BSE on r2SCAN predicts that orthorhombic (NO)(BF4) (nitrosonium tetrafluoroborate) [P212121] (element: O) has an energy of the first O K-edge peak below the conduction band minimum (BSE) of 7.6 eV and an oxygen K-edge XANES linear dichroic signal of 9.61 Mb.